DFT (r2SCAN) run on Ti2Pd6Pt (space group C2/m) finished: shear modulus = 69.3 GPa, E = 186 GPa, lateral contraction ratio ν = 0.34, D_calc = 11.5 g/cm^3, bulk modulus B = 199 GPa, universal anisotropy index A^U = 1.3
DFT (r2SCAN) run on Au4 Mn1 Pd4 (space group I4/mmm) finished: real permittivity ε′ at 633 nm = -5.4, Im(ε) at 633 nm = 17
r2SCAN+rVV10 shifted to the HSE06 gap run on Ag1 La1 Se2 (space group P212121) finished: refractive index at 589 nm for light polarized along a = 2.90, refractive index n_b at 589 nm = 2.96, refractive index along the c axis at 589 nm = 3.05
DFT (r2SCAN) run on Ni3Pt4 (space group R3) finished: Ni-site V_zz = 1.62 ×10²¹ V/m², EFG asymmetry parameter η at the Ni site = 0.36, absolute value of the nuclear quadrupole coupling constant of nickel = 6.35 MHz, highest nuclear quadrupole resonance frequency of nickel = 3.24 MHz
DFT (r2SCAN) run on Ba2 N3 Nb1 (space group Cmce) finished: volume per atom = 20.3 A^3/atom
hybrid DFT (HSE06) run on Cl5 O1 Rb2 Tc1 (space group I4mm) finished: computed smallest direct band-gap energy E_g,dir = 2.20 eV, computed SOC-corrected band gap = 2.19 eV
DFT (r2SCAN) run on Cd2 Li3 O6 Rh1 (space group C2/m) finished: formation energy from the elements = -1.42 eV/atom
r2SCAN+rVV10 run on Tl2PaPuS4 (space group P2/m) finished: formation energy from the elements = -1.42 eV/atom